Task: estimate the r2SCAN, with independent particles result for InGaAl2Bi3As (space group Cm) (gap: HSE06).
Answer: thickness for an optical density of 3 at 193 nm 53 nm, film's refractive index n at 193 nm 0.86 and film's extinction coefficient k at 193 nm 2.14

Q: What does r2SCAN give for a (10-1) slab of Ge3P5 (space group C2/m)?
A: The surface energy is 0.09 J/m2.

Q: What does anisotropic Eliashberg theory in r2SCAN give for YZrN2 (space group R-3m) (spin-orbit: if heavy)?
A: The superconducting temperature by anisotropic Eliashberg theory in r2SCAN, with any correction for spin-orbit coupling is 2.0 K.

Q: What does HSE06 give for Sr2MgCdSn4O12 (space group R3)?
A: The volume is 13.3 Å³/atom.

Task: estimate the r2SCAN result for CuWMoO7 (space group P-1).
Answer: energy of formation -1.86 eV/atom

Q: What does r2SCAN+rVV10 give for beryllium telluride (space group P6_3mc)?
A: The energy of formation is -0.46 eV/atom.

Q: What does r2SCAN+rVV10 give for Cs2TlAs3P4 (space group Cc)?
A: The net moment is 0.00 μB/atom.

Task: estimate the rev-vdW-DF2 result for KMoOCl5 (space group C2/m).
Answer: net moment 0.00 μB/atom

Q: What does r2SCAN give for a (001) slab of HgGa2O4 (space group Pnma)?
A: The surface energy is 0.91 J/m2.

Task: estimate the r2SCAN result for CsLi2Tl2ScF8 (space group P-3m1).
Answer: volume 16.6 Å³/atom

Q: What does r2SCAN give for the (231) surface of PtCu4 (space group I4/m)?
A: The surface energy is 1.68 J/m2.

Task: estimate the r2SCAN result for TaNb2VIr4Ge4 (space group Pmm2).
Answer: volume 17.5 Å³/atom

Q: What does r2SCAN give for Zn2SnGeP4 (space group I-4)?
A: The energy of formation is -0.28 eV/atom.

Task: estimate the r2SCAN+rVV10 result for Li3LuAt6 (space group C2).
Answer: density 6.85 g/cm³ and energy above competing phases 3 meV/atom

Q: What does r2SCAN give for a (210) slab of molybdenum monoboride (space group Pnma)?
A: The surface energy is 2.49 J/m2.

Q: What does r2SCAN give for a (100) slab of Ti2Nb2O9 (space group Pmmn)?
A: The surface energy is 0.72 J/m2.

Q: What does r2SCAN give for Pb3MoO6 (space group P-1)?
A: The net moment is 0.00 μB/atom.

Q: What does r2SCAN give for WMo2Re (space group Fm-3m)?
A: The shear modulus is 146 GPa and the Young's modulus is 379 GPa.

Task: estimate the Boltzmann equation in PET-MAD, on a structure that the potential relaxed and DFT didn't result for Cs2SnBi2 (space group Ibam) (temperature: 300).
Answer: share of the lattice thermal conductivity that is tunnelling between modes at 300 K by the Boltzmann equation in a learned potential 8.55 %, share of the heat-carrying phonons' scattering that is by four-phonon collisions at 300 K by the Boltzmann equation in a learned potential 12.3 %, free path beyond which half of the heat is carried at 300 K by the Boltzmann equation in a learned potential 19.5 nm, lattice thermal conductivity along a at 300 K by the Boltzmann equation in a learned potential 0.40 W/(m K), lattice thermal conductivity along b at 300 K by the Boltzmann equation in a learned potential 0.29 W/(m K) and lattice thermal conductivity along c at 300 K by the Boltzmann equation in a learned potential 0.87 W/(m K)

Q: What does r2SCAN, for the best-conducting or the mean polarisation give for KMgSbTe (space group P4/nmm)?
A: The photon energy at which transitions between bands give an ε2 of 1 for the best-conducting or the mean polarisation is 0.52 eV and the energy of the lowest plasmon for the best-conducting or the mean polarisation is 2.88 eV.

Task: estimate the r2SCAN+rVV10 result for TlOsOBr4 (space group C2/m).
Answer: volume 24.4 Å³/atom

Experimentally, AlB2 (P6/mmm) has a formation enthalpy of -67 kJ/mol (hexagonal).
Task: estimate the r2SCAN result for aluminium diboride (space group P6/mmm).
Answer: energy of formation -0.04 eV/atom

Q: What does PBEsol give for NiRuAl2 (space group P4/mmm)?
A: The phonon-limited resistivity at 300 K is 4.4 μΩ cm.

In experiments on SiC (phase not stated), the static permittivity is 10 (labelled high frequency).
Q: What does r2SCAN give for 8H-carborundum?
A: The static permittivity is 9.9.